DFT results

* IrTi2WO8 in Cmm2, #35: MACE-MPA-0 (machine-learned potential) bulk modulus B 204 GPa